Relaxed structures from a DFT study of the step O-H* + SiMe3(OEt) → O-SiMe2(OEt)* + CH4 on amorphous SiO2 with 4.1 OH per nm²

They can include metastable forms, forms that only their symmetry keeps from distorting, and reference structures, such as a clean host or a free molecule. Many lattices were held, and may come from another functional. Learned potentials proposed many of the starting structures, and made any amorphous part.

A slab (4 C, 22 H, 61 O and 30 Si atoms), relaxed in r2SCAN+rVV10 with the first 34 atoms held:
117
Lattice="12.0481 0 0 -0.1842 12.0409 0 0 0 23" pbc="T T F"
H 6.495 8.504 4.75
H 5.891 4.253 4.939
H 1.397 2.37 4.971
H 11.44 11.547 4.986
O 0.269 11.591 5.368
O 0.771 2.226 5.683
O 8.161 3.645 5.842
H 10.633 4.226 5.962
Si 6.606 3.958 6.186
Si 6.571 8.685 6.199
Si 0.771 0.764 6.404
O 7.192 10.182 6.494
H 2.94 4.14 6.634
Si 9.444 3.98 6.777
O 7.549 7.546 6.842
O 5.076 8.57 6.836
O 5.941 2.668 6.897
O 2.237 0.405 6.96
O 6.488 5.182 7.231
O 9.145 0.083 7.454
O 11.695 0.874 7.534
O 9.067 5.368 7.56
O 3.884 10.753 7.625
O 9.703 2.679 7.701
Si 7.654 6.183 7.718
Si 7.948 10.878 7.75
Si 3.326 0.06 8.097
Si 10.2 1.178 8.051
Si 4.285 9.267 8.062
O 8.806 9.659 8.397
O 2.968 8.441 8.585
O 6.863 11.426 8.851
O 5.329 9.28 9.312
O 2.308 11.819 9.435
Si 3.019 4.294 8.076
O 3.008 5.89 8.211
O 4.47 1.165 8.411
Si 5.366 2.515 8.419
O 4.387 3.749 8.741
O 1.808 3.578 8.887
O 7.321 6.415 9.287
Si 2.846 7.02 9.323
O 6.533 2.618 9.554
O 10.354 1.097 9.653
O 1.398 6.785 10.024
Si 9.195 9.472 9.967
O 11.731 3.285 10.292
O 4.129 7.028 10.329
O 10.679 9.998 10.262
Si 1.3 3.31 10.402
O 9.044 3.184 10.519
O 9.002 7.957 10.46
Si 7.107 11.492 10.455
Si 10.455 2.369 10.661
Si 7.657 7.079 10.717
Si 4.961 8.399 10.661
O 7.97 0.861 10.795
Si 7.613 2.435 10.755
Si 2.007 0.276 10.892
O 8.172 10.357 10.854
O 1.944 1.913 10.963
O 0.334 11.776 11.137
O 6.406 7.994 11.24
O 1.716 4.57 11.373
Si 1.184 6.116 11.494
O 5.86 11.331 11.473
O 3.97 9.26 11.599
Si 11.412 10.576 11.581
O 7.947 6.051 11.923
O 2.765 11.628 12.023
O 11.734 6.098 12.126
O 10.733 1.842 12.154
O 0.198 9.314 12.152
O 7.125 2.774 12.26
O 1.97 7.184 12.449
O 10.344 11.245 12.63
Si 3.37 10.276 12.708
Si 1.166 8.445 13.129
Si 5.954 11.289 13.126
Si 10.31 0.718 13.236
H 8.023 10.431 13.249
H 1.532 2.828 13.332
Si 8.261 6.469 13.479
O 9.732 7.182 13.495
O 8.765 1.009 13.599
Si 7.375 1.884 13.623
Si 11.211 6.559 13.622
O 2.28 9.498 13.632
O 7.14 10.281 13.608
O 6.235 0.742 13.695
O 4.573 10.688 13.688
H 7.053 8.352 13.879
H 3.538 4.113 14.018
O 7.134 7.415 14.114
O 0.178 7.716 14.193
H 2.102 5.104 14.287
C 1.76 2.974 14.391
O 8.369 5.12 14.385
O 11.254 0.845 14.526
C 2.619 4.194 14.604
O 11.082 5.297 14.623
H 2.277 2.076 14.748
H 9.291 4.966 14.674
H 7.52 3.744 14.799
H 11.727 4.559 14.758
O 7.241 2.81 14.916
O 0.511 3.126 15.102
H 2.887 4.306 15.657
Si 11.76 1.82 15.752
H 9.583 2.963 15.998
H 1.63 0.313 16.2
C 10.322 2.517 16.667
C 0.856 0.808 16.792
H 9.803 1.73 17.22
H 0.293 0.023 17.304
H 10.64 3.28 17.383
H 1.347 1.418 17.554

A slab (4 C, 22 H, 61 O and 30 Si atoms), relaxed in rev-vdW-DF2 with the first 34 atoms held:
117
Lattice="12.0481 0 0 -0.1842 12.0409 0 0 0 23" pbc="T T F"
H 6.495 8.504 4.75
H 5.891 4.253 4.939
H 1.397 2.37 4.971
H 11.44 11.547 4.986
O 0.269 11.591 5.368
O 0.771 2.226 5.683
O 8.161 3.645 5.842
H 10.633 4.226 5.962
Si 6.606 3.958 6.186
Si 6.571 8.685 6.199
Si 0.771 0.764 6.404
O 7.192 10.182 6.494
H 2.94 4.14 6.634
Si 9.444 3.98 6.777
O 7.549 7.546 6.842
O 5.076 8.57 6.836
O 5.941 2.668 6.897
O 2.237 0.405 6.96
O 6.488 5.182 7.231
O 9.145 0.083 7.454
O 11.695 0.874 7.534
O 9.067 5.368 7.56
O 3.884 10.753 7.625
O 9.703 2.679 7.701
Si 7.654 6.183 7.718
Si 7.948 10.878 7.75
Si 3.326 0.06 8.097
Si 10.2 1.178 8.051
Si 4.285 9.267 8.062
O 8.806 9.659 8.397
O 2.968 8.441 8.585
O 6.863 11.426 8.851
O 5.329 9.28 9.312
O 2.308 11.819 9.435
Si 3.002 4.289 8.079
O 2.938 5.895 8.202
O 4.475 1.169 8.431
Si 5.368 2.531 8.435
O 4.389 3.78 8.764
O 1.794 3.537 8.882
O 7.311 6.4 9.302
Si 2.823 7.021 9.339
O 6.539 2.639 9.577
O 10.356 1.095 9.669
Si 9.211 9.46 9.973
O 1.371 6.818 10.069
O 11.733 3.306 10.324
O 4.134 6.997 10.332
O 10.707 9.994 10.263
Si 1.312 3.305 10.424
O 9.032 7.931 10.471
Si 7.109 11.486 10.47
O 9.045 3.207 10.564
Si 10.457 2.37 10.694
Si 7.667 7.062 10.741
Si 4.96 8.387 10.67
O 7.973 0.863 10.834
Si 7.606 2.448 10.799
Si 2.032 0.269 10.918
O 8.182 10.343 10.876
O 1.972 1.914 11.006
O 0.352 11.768 11.19
O 6.414 7.997 11.267
O 1.752 4.573 11.392
Si 1.186 6.116 11.542
O 5.857 11.313 11.502
O 3.945 9.234 11.615
Si 11.417 10.559 11.617
O 7.948 6.033 11.965
O 2.81 11.637 12.059
O 10.755 1.841 12.197
O 11.729 6.075 12.187
O 0.188 9.277 12.196
O 7.1 2.788 12.311
O 1.991 7.164 12.522
Si 3.385 10.26 12.749
O 10.328 11.223 12.668
Si 1.169 8.432 13.2
Si 5.981 11.267 13.167
Si 10.32 0.711 13.287
H 8.078 10.416 13.259
H 1.578 2.917 13.374
Si 8.243 6.467 13.537
O 9.724 7.191 13.565
O 7.194 10.268 13.647
O 8.769 1.021 13.661
Si 7.362 1.891 13.686
Si 11.207 6.542 13.696
O 2.277 9.511 13.699
O 4.607 10.631 13.743
O 6.223 0.73 13.752
H 7.054 8.373 13.942
H 3.652 4.05 14.189
O 7.099 7.417 14.166
O 0.183 7.702 14.284
C 1.804 2.977 14.45
H 2.248 5.107 14.475
O 8.358 5.112 14.457
O 11.281 0.813 14.58
H 2.288 2.029 14.744
H 9.297 4.961 14.74
O 11.064 5.267 14.701
C 2.713 4.148 14.757
H 11.727 4.523 14.83
H 7.506 3.76 14.873
O 7.214 2.816 14.993
O 0.545 3.119 15.165
Si 11.81 1.785 15.821
H 2.959 4.186 15.83
H 9.594 2.883 16.139
H 1.72 0.281 16.195
C 0.944 0.753 16.818
C 10.377 2.458 16.787
H 0.207 11.983 17.319
H 9.902 1.651 17.368
H 10.707 3.238 17.492
H 1.443 1.353 17.596

A slab (4 C, 22 H, 61 O and 30 Si atoms), relaxed in PBEsol with the first 34 atoms held:
117
Lattice="12.0481 0 0 -0.1842 12.0409 0 0 0 23" pbc="T T F"
H 6.495 8.504 4.75
H 5.891 4.253 4.939
H 1.397 2.37 4.971
H 11.44 11.547 4.986
O 0.269 11.591 5.368
O 0.771 2.226 5.683
O 8.161 3.645 5.842
H 10.633 4.226 5.962
Si 6.606 3.958 6.186
Si 6.571 8.685 6.199
Si 0.771 0.764 6.404
O 7.192 10.182 6.494
H 2.94 4.14 6.634
Si 9.444 3.98 6.777
O 7.549 7.546 6.842
O 5.076 8.57 6.836
O 5.941 2.668 6.897
O 2.237 0.405 6.96
O 6.488 5.182 7.231
O 9.145 0.083 7.454
O 11.695 0.874 7.534
O 9.067 5.368 7.56
O 3.884 10.753 7.625
O 9.703 2.679 7.701
Si 7.654 6.183 7.718
Si 7.948 10.878 7.75
Si 3.326 0.06 8.097
Si 10.2 1.178 8.051
Si 4.285 9.267 8.062
O 8.806 9.659 8.397
O 2.968 8.441 8.585
O 6.863 11.426 8.851
O 5.329 9.28 9.312
O 2.308 11.819 9.435
Si 3.01 4.292 8.089
O 2.963 5.897 8.206
O 4.472 1.17 8.414
Si 5.368 2.527 8.428
O 4.396 3.775 8.763
O 1.805 3.559 8.907
O 7.32 6.398 9.3
Si 2.833 7.021 9.342
O 6.535 2.619 9.569
O 10.367 1.091 9.661
Si 9.199 9.465 9.975
O 1.385 6.799 10.068
O 11.733 3.302 10.322
O 4.131 7.008 10.342
O 10.692 9.988 10.28
Si 1.308 3.306 10.437
O 9.049 3.2 10.535
O 9.025 7.936 10.459
Si 7.111 11.487 10.468
Si 10.457 2.366 10.679
Si 7.665 7.071 10.734
Si 4.96 8.393 10.666
O 7.996 0.855 10.806
Si 7.618 2.432 10.773
Si 2.02 0.269 10.91
O 8.17 10.338 10.881
O 1.958 1.91 11.01
O 0.342 11.765 11.163
O 6.411 7.995 11.254
O 1.739 4.565 11.417
Si 1.195 6.115 11.546
O 5.861 11.347 11.505
O 3.971 9.248 11.624
Si 11.421 10.559 11.616
O 7.95 6.057 11.966
O 2.789 11.629 12.046
O 10.744 1.838 12.179
O 11.743 6.086 12.191
O 0.204 9.286 12.189
O 7.117 2.775 12.28
O 2.004 7.168 12.513
Si 3.386 10.271 12.741
O 10.359 11.224 12.685
Si 1.182 8.433 13.184
Si 5.97 11.304 13.166
Si 10.327 0.714 13.273
H 8.056 10.47 13.3
Si 8.256 6.519 13.525
O 9.74 7.233 13.53
O 8.767 0.979 13.628
H 1.704 3.251 13.61
Si 7.393 1.896 13.657
Si 11.209 6.567 13.686
O 2.293 9.503 13.689
O 7.162 10.285 13.65
O 4.589 10.683 13.738
O 6.232 0.76 13.763
H 7.088 8.449 13.91
O 7.133 7.492 14.144
O 0.199 7.712 14.274
O 8.373 5.178 14.463
O 11.271 0.863 14.572
C 1.76 3.215 14.712
H 9.332 5.051 14.726
O 11.021 5.313 14.702
H 7.614 3.815 14.772
H 3.555 4.391 14.843
O 7.324 2.864 14.933
H 11.653 4.535 14.876
H 2.254 2.265 14.988
H 2.06 5.349 14.984
O 0.413 3.217 15.234
C 2.533 4.39 15.257
Si 11.729 1.829 15.837
H 1.715 0.43 16.218
H 9.429 2.748 16.15
H 2.606 4.344 16.355
C 0.899 0.846 16.831
C 10.256 2.403 16.794
H 0.193 12.034 17.298
H 9.858 1.566 17.393
H 10.528 3.215 17.488
H 1.344 1.452 17.637
